the TiSn9O20(11-1) surface (C2/m, monoclinic) (terminated by 5 O over 5 Sn, from the bulk band edges) was studied in HSE06, where its electron affinity equals 6.0 eV.
the CaZn2N2(10-11) surface (P-3m1, trigonal) (terminated by Zn over N, from the bulk band edges) was studied in HSE06, where its electron affinity equals 1.9 eV.
the MgInGaTe4(001) surface (I-4, tetragonal) (terminated by half a layer of In over 2 Te, from the bulk band edges) was studied in r2SCAN+rVV10, where its electron affinity equals 3.5 eV.
the BaCuScSe3(011) surface (Cmcm, orthorhombic) (terminated by Cu over 2 Se, from the bulk band edges) was studied in r2SCAN, where its electron affinity equals 4.1 eV.
Within HSE06, the AgPtGaO4(101) surface (Imma, orthorhombic) (terminated by half a layer of Ga over Ag, from the bulk band edges) is found to have an electron affinity of 3.5 eV.
Within HSE06, the ZnIn2SnAs4(101) surface (I-42m, tetragonal) (terminated by half a layer of Zn over As, from the bulk band edges) is found to have an electron affinity of 4.6 eV.
Within r2SCAN, the (10-11) surface of Ce3AlTiS7 (P63) (ending in half a plane of S over S, from the bulk band edges) is found to have an electron affinity of 4.3 eV.
Within r2SCAN+rVV10, the Co(C4H6N8)(N3)2(001) surface (P-1, triclinic) (terminated by N over N, N and Co, from the bulk band edges) is found to have an electron affinity of 4.8 eV.